Calculated properties

crystal  symmetry  functional  net moment [μB/atom]
CdGaAsS  R3m  DFT (r2SCAN)  0.0
cubic lanthanum(III) oxide  -  DFT (r2SCAN)  0.0